| Formula | Space group | System | Method | γ_surf [J/m2] |
|---|---|---|---|---|
| ordered PbZr0.5Ti0.5O3(100) surface | #107 | - | DFT (r2SCAN) | 0.99 |
| SnPbK2I2Cl4(10-1) surface | #14 | - | r²SCAN+rVV10 | 0.25 |
| AlLi5Te4(001) surface | #11 | - | DFT (r2SCAN) | 0.18 |
| Li2SrSiO4 | I-42m | (101) surface | DFT (r2SCAN) | 1.13 |
| GeSbP3O12(01-12) surface | #148 | - | DFT (r2SCAN) | 0.90 |
| WSc4Lu2N8(130) surface | #44 | - | DFT (r2SCAN) | 1.86 |
| ZnTa2O6 | C2 | (001) surface | DFT (PBEsol) | 0.54 |
| Zr3Hf4PdO16(001) surface | #1 | - | DFT (r2SCAN) | 1.47 |
| Cu12Bi12EuSr11S36(011) surface | #6 | - | DFT (r2SCAN) | 0.39 |
| ZrMnFe | Imma | (031) surface | DFT (r2SCAN) | 2.18 |
| GeTa4Te4(010) surface | #55 | - | r²SCAN+rVV10 | 0.15 |
| Al2Ga2TcRe3Si4(110) surface | #99 | - | DFT (r2SCAN) | 2.81 |
| Pb2Te3(11-3) surface | #15 | - | r²SCAN+rVV10 | 0.40 |
| Al2CaAs2(10-11) surface | #194 | - | r²SCAN+rVV10 | 1.04 |
| AlWGe(0001) surface | #153 | - | DFT (r2SCAN) | 2.04 |
| Ac5Ni6Rh4B10C5 | I4/mmm | (116) surface, no spin | DFT (r2SCAN) | 1.29 |